First-principles data

Calculations on LaSc2Ag2Sn2 (space group R-3m) with r²SCAN yield an interband ε2 (3 eV) of 14 and an interband ε2 (5 eV) of 8.4. With r²SCAN+rVV10, we obtain for K6InSb3 (space group P1) an energy above hull of 0.0 meV/atom, a cohesive energy of 2.24 eV/atom, a density of 2.96 g/cm³ and a formation energy with spin-orbit coupling of -0.582 eV/atom.